{"formula": "Rh₄CoSi₂", "sg": "No. 166", "xc": "DFT (PBEsol)", "density of states within about 0.2 eV of the Fermi energy [states/eV per atom]": 0.956, "spin polarization near the Fermi level [%]": -49.08, "G_Hill [GPa]": 89.47, "Young's modulus (Voigt–Reuss–Hill average) [GPa]": 237.8, "elastic stiffness coefficient c11 [GPa]": 352.2, "elastic stiffness coefficient c12 [GPa]": 187.8}
{"formula": "VRh₈", "sg": "No. 139", "case": "under 3 GPa", "xc": "hybrid DFT (HSE06)", "remark": "doubtful: the average over energy may be far from the value at the Fermi level itself, and can even change the other way", "density of states within about 0.2 eV of the Fermi energy [states/eV per atom]": 0.671}
{"formula": "Hf2Ni3CuGa2", "sg": "P3m1", "case": "-1.5% uniaxial strain along [0001]", "xc": "DFT (PBEsol)", "density of states within about 0.2 eV of the Fermi energy [states/eV per atom]": 0.468, "total energy per atom referenced to zero strain [meV/atom]": 2.533, "uniaxial stress σ (positive in tension) [GPa]": -3.759}
{"formula": "Y2FeC", "sg": "Immm", "case": "-1% biaxial strain in the (001) plane", "xc": "PBEsol+SOC", "density of states within about 0.2 eV of the Fermi energy [states/eV per atom]": 0.786, "largest single-site spin moment (m_max) [Bohr magnetons]": 0.783, "largest magnitude of the atomic orbital moment μL [Bohr magnetons]": 0.012}
{"formula": "V₃GeSi₅", "sg": "No. 107", "case": "using the W₃GeSi₅ cell parameters", "xc": "DFT (PBEsol)", "density of states within about 0.2 eV of the Fermi energy [states/eV per atom]": 0.438}
{"formula": "WPd", "sg": "No. 129", "xc": "DFT (PBEsol)", "density of states within about 0.2 eV of the Fermi energy [states/eV per atom]": 1.097, "mean carrier speed at the Fermi energy [10⁵ m/s]": 2.587}
{"formula": "V5IrSi2", "sg": "P-4m2", "xc": "r²SCAN-L", "density of states within about 0.2 eV of the Fermi energy [states/eV per atom]": 0.663}
{"formula": "Pt₃SiGe₄", "sg": "No. 6", "xc": "hybrid DFT (HSE06)", "density of states within about 0.2 eV of the Fermi energy [states/eV per atom]": 0.235}
{"formula": "SrTi₂ZrO₆", "sg": "No. 123", "xc": "TPSS", "density of states within about 0.2 eV of the Fermi energy [states/eV per atom]": 0.491}
{"formula": "CsCl-type IrAl", "case": "under 12 GPa", "xc": "WC", "density of states within about 0.2 eV of the Fermi energy [states/eV per atom]": 0.265, "mean carrier speed at the Fermi energy [10⁵ m/s]": 4.522}
{"formula": "Ta", "sg": "Im-3m", "case": "+3.38% shear strain between [001] and [110]", "xc": "DFT-LDA", "density of states within about 0.2 eV of the Fermi energy [states/eV per atom]": 1.324, "mean carrier speed at the Fermi energy [10⁵ m/s]": 6.146, "total energy per atom referenced to zero strain [meV/atom]": 5.423, "τ [GPa]": 2.728}
{"formula": "Pt8Zr", "sg": "I4/mmm", "xc": "DFT (r2SCAN)", "density of states within about 0.2 eV of the Fermi energy [states/eV per atom]": 0.891}
{"formula": "Ta₂Ga", "sg": "No. 139", "case": "using the Ta₂Cd cell parameters", "xc": "DFT (PBEsol)", "density of states within about 0.2 eV of the Fermi energy [states/eV per atom]": 0.957, "mean carrier speed at the Fermi energy [10⁵ m/s]": 3.157, "elastic stiffness coefficient c11 [GPa]": 139.8, "elastic stiffness coefficient c12 [GPa]": 156.3, "elastic stiffness coefficient c13 [GPa]": 62.42, "elastic stiffness coefficient c33 [GPa]": 121.4}
{"formula": "VPd₃", "sg": "No. 194", "case": "+1.5% (0001) biaxial strain, out-of-plane dimension fixed", "xc": "hybrid DFT (HSE06)", "density of states within about 0.2 eV of the Fermi energy [states/eV per atom]": 0.515, "spin polarization near the Fermi level [%]": 54.15, "largest single-site spin moment (m_max) [Bohr magnetons]": 2.123}
{"formula": "Ni2Cu7", "sg": "Immm", "xc": "HISS", "density of states within about 0.2 eV of the Fermi energy [states/eV per atom]": 0.321}
{"formula": "WN", "sg": "No. 186", "xc": "DFT (r2SCAN)", "density of states within about 0.2 eV of the Fermi energy [states/eV per atom]": 0.675, "mean carrier speed at the Fermi energy [10⁵ m/s]": 4.016, "ΔE (vs. Pnma phase) [meV/atom]": 124.1}
{"formula": "Ta₃WS₆", "sg": "No. 146", "case": "ε_[11-20] = +0.8%, uniaxial", "xc": "MS-PBEl", "density of states within about 0.2 eV of the Fermi energy [states/eV per atom]": 0.529}
{"formula": "In5CN4", "sg": "I4/m", "case": "+0.75% biaxial strain in the (110) plane", "xc": "DFT (PBEsol)", "density of states within about 0.2 eV of the Fermi energy [states/eV per atom]": 0.456, "total energy per atom referenced to zero strain [meV/atom]": 1.185, "⟨σ∥⟩ (tension positive) [GPa]": 2.198}
{"formula": "Nb5W4Co", "sg": "P4/mmm", "xc": "DFT (r2SCAN)", "density of states within about 0.2 eV of the Fermi energy [states/eV per atom]": 0.682}
{"formula": "Cu₆GaSb", "sg": "No. 25", "case": "under 5 GPa", "xc": "DFT (PBEsol)", "density of states within about 0.2 eV of the Fermi energy [states/eV per atom]": 0.262}
{"formula": "Cu2In", "sg": "C2/m", "xc": "MS-B86bl", "density of states within about 0.2 eV of the Fermi energy [states/eV per atom]": 0.241}
{"formula": "Fe3Co2", "sg": "I4/mmm", "xc": "r²SCAN+rVV10", "density of states within about 0.2 eV of the Fermi energy [states/eV per atom]": 0.544, "spin polarization near the Fermi level [%]": -54.06, "largest single-site spin moment (m_max) [Bohr magnetons]": 2.770}
{"formula": "Ni₃Ga", "sg": "No. 139", "case": "ε_[110] = +0.75%, uniaxial", "xc": "SOGGA11", "remark": "doubtful: the average over energy may be far from the value at the Fermi level itself, and can even change the other way", "density of states within about 0.2 eV of the Fermi energy [states/eV per atom]": 1.539}
{"formula": "FeV₂S₆", "sg": "No. 12", "case": "ε_[010] = +2%, uniaxial", "xc": "r²SCAN+rVV10", "density of states within about 0.2 eV of the Fermi energy [states/eV per atom]": 0.323}